Q: What does HSE06 on r2SCAN geometries give for a Ga atom (bonded to 4 O at 1.81 to 1.87 Å) in amorphous gallium-zinc oxide (1:2 Ga:Zn) (defect-free, quenched sample 1) (remark: such values missed their lab check; a learned potential made the glass)?
A: The quadrupole interaction constant C_Q of the ⁷¹Ga nucleus is -10.1 MHz.

Task: estimate the r2SCAN with semicore states result for a Ga atom (bonded to 5 O at 1.85 to 2.00 Å) in amorphous indium-gallium oxide (1:1 In:Ga) (defect-free, quenched sample 4) (remark: such values missed their lab check; a learned potential made the glass).
Answer: quadrupole interaction constant C_Q of the ⁷¹Ga nucleus -15.2 MHz

Q: What does r²SCAN give for a Ga atom (bonded to 4 O; 3.86 Å from the defect) at an O vacancy holding one H (charge -1; as H on metal; the missing O was bonded to 1 In and 2 Ga; nearest metals Ga at 1.8 Å, Ga at 1.8 Å, In at 2.1 Å, Ga at 3.6 Å and Ga at 3.6 Å) in amorphous In-Ga-Zn oxide (In:Ga:Zn = 2:3:1) (remark: such values missed their lab check; a learned potential made the glass; it may ionize in a larger cell; metals trap two of the electrons, and in HSE06 such forms are almost never as stable as charge +1)?
A: The quadrupole interaction constant C_Q of the ⁷¹Ga nucleus is -26.1 MHz and the EFG tensor asymmetry is 0.68.

Q: What does LAK on r2SCAN geometries give for a Ga atom (bonded to 4 O at 1.80 to 1.92 Å) in amorphous In-Ga-Zn oxide (In:Ga:Zn = 5:1:6) (defect-free, quenched sample 4) (remark: such values missed their lab check; a learned potential made the glass)?
A: The quadrupole interaction constant C_Q of the ⁷¹Ga nucleus is 22.3 MHz.

Q: What does LAK on r2SCAN geometries give for a Ga atom (bonded to 4 O at 1.83 to 1.87 Å) in a-InGaZnO (In:Ga:Zn = 1:3:6) (defect-free, quenched sample 2) (remark: such values missed their lab check; a learned potential made the glass)?
A: The quadrupole interaction constant C_Q of the ⁷¹Ga nucleus is 14.5 MHz.

Task: estimate the LAK on r2SCAN geometries result for a Ga atom (bonded to 5 O; 3.36 Å from the defect) at interstitial H (charge -1; as H on metal; nearest metals Ga at 1.5 Å, Zn at 2.5 Å, In at 2.6 Å, Zn at 2.9 Å and In at 3.3 Å) in InGaZnO₄ quenched into the amorphous state at 270 K ps⁻¹ (remark: such values missed their lab check; a learned potential made the glass; usually not the lowest form at this charge).
Answer: quadrupole interaction constant C_Q of the ⁷¹Ga nucleus 11.6 MHz

Q: What does r²SCAN give for a Ga atom (bonded to 5 O; 3.43 Å from the defect) at interstitial H (charge -1; as H on metal; nearest metals Zn at 1.6 Å, In at 2.3 Å, In at 2.6 Å, Ga at 3.4 Å and In at 3.6 Å) in a-InGaZnO (In:Ga:Zn = 2:2:1) (remark: such values missed their lab check; a learned potential made the glass; usually not the lowest form at this charge)?
A: The quadrupole interaction constant C_Q of the ⁷¹Ga nucleus is 19.7 MHz and the EFG tensor asymmetry is 0.65.

Task: estimate the r2SCAN with semicore states result for a Ga atom (bonded to 4 O at 1.83 to 1.89 Å) (the higher in coupling of 2 such) in a-InGaZnO (In:Ga:Zn = 3:1:2) (defect-free, quenched sample 5) (remark: such values missed their lab check; a learned potential made the glass).
Answer: quadrupole interaction constant C_Q of the ⁷¹Ga nucleus 25.9 MHz

Q: What does r²SCAN give for a Ga atom (bonded to 4 O; 2.92 Å from the defect) at interstitial H (charge -1; as H on metal; nearest metals Ga at 1.5 Å, Zn at 1.7 Å, Ga at 2.9 Å, Ga at 3.3 Å and Ga at 3.4 Å) in a-InGaZnO (In:Ga:Zn = 1:4:1) (remark: such values missed their lab check; a learned potential made the glass; usually not the lowest form at this charge)?
A: The quadrupole interaction constant C_Q of the ⁷¹Ga nucleus is -7.8 MHz and the EFG tensor asymmetry is 0.53.

Task: estimate the r²SCAN result for a Ga atom (bonded to 5 O; 3.48 Å from the defect) at an O vacancy holding two H (charge 0; as two H on metals; the missing O was bonded to 1 Ga and 3 Zn; nearest metals Ga at 1.8 Å, Zn at 2.0 Å, Zn at 2.2 Å, Zn at 2.2 Å and Ga at 3.0 Å) in a-InGaZnO (In:Ga:Zn = 1:3:2) (remark: such values missed their lab check; a learned potential made the glass).
Answer: quadrupole interaction constant C_Q of the ⁷¹Ga nucleus -20.3 MHz and EFG tensor asymmetry 0.72

Task: estimate the r²SCAN result for a Ga atom (bonded to 4 O at 1.83 to 1.88 Å) in a-InGaZnO (In:Ga:Zn = 1:1:2) (defect-free, quenched sample 3) (remark: such values missed their lab check; a learned potential made the glass).
Answer: quadrupole interaction constant C_Q of the ⁷¹Ga nucleus 9.8 MHz and EFG tensor asymmetry 0.19

Q: What does HSE06 on r2SCAN geometries give for a Ga atom (bonded to 4 O; 4.00 Å from the defect) at an O vacancy holding one H (charge +1; as H on metal; the missing O was bonded to 1 Ga and 2 Zn; nearest metals Ga at 1.9 Å, Zn at 2.0 Å, Zn at 2.6 Å, Zn at 2.8 Å and Zn at 2.9 Å) in amorphous gallium-zinc oxide (1:5 Ga:Zn) (remark: such values missed their lab check; a learned potential made the glass; includes a lasting rearrangement of the glass)?
A: The quadrupole interaction constant C_Q of the ⁷¹Ga nucleus is -20.2 MHz.

Q: What does r²SCAN give for a Ga atom (bonded to 4 O; 3.25 Å from the defect) at interstitial H (charge -1; as H on metal; nearest metals In at 1.7 Å, Zn at 2.8 Å, In at 3.1 Å, Ga at 3.2 Å and Ga at 3.2 Å) in amorphous In-Ga-Zn oxide (In:Ga:Zn = 3:2:1) (remark: such values missed their lab check; a learned potential made the glass; usually not the lowest form at this charge)?
A: The quadrupole interaction constant C_Q of the ⁷¹Ga nucleus is -9.9 MHz and the EFG tensor asymmetry is 0.83.

Task: estimate the LAK on r2SCAN geometries result for a Ga atom (bonded to 4 O and 1 H; to 4 O without the defect; 2.12 Å from the defect) at interstitial H (charge -1; as H on metal; nearest metals Ga at 1.6 Å, Ga at 2.1 Å, Ga at 3.1 Å, In at 3.2 Å and In at 3.2 Å) in a-InGaZnO (In:Ga:Zn = 3:1:1) (remark: such values missed their lab check; a learned potential made the glass; usually not the lowest form at this charge).
Answer: quadrupole interaction constant C_Q of the ⁷¹Ga nucleus -16.1 MHz

Task: estimate the HSE06 on r2SCAN geometries result for a Ga atom (bonded to 5 O at 1.81 to 2.07 Å) in amorphous indium-gallium oxide (1:2 In:Ga) (defect-free, quenched sample 1) (remark: such values missed their lab check; a learned potential made the glass).
Answer: quadrupole interaction constant C_Q of the ⁷¹Ga nucleus -12.3 MHz

Q: What does r²SCAN give for a Ga atom (bonded to 4 O; 2.24 Å from the defect) at interstitial H (charge -1; as H on metal; nearest metals Zn at 1.7 Å, In at 2.1 Å, Ga at 2.2 Å, In at 3.2 Å and In at 3.7 Å) in a-InGaZnO (In:Ga:Zn = 4:1:1) (remark: such values missed their lab check; a learned potential made the glass; usually not the lowest form at this charge; includes a lasting rearrangement of the glass)?
A: The quadrupole interaction constant C_Q of the ⁷¹Ga nucleus is -18.5 MHz and the EFG tensor asymmetry is 0.75.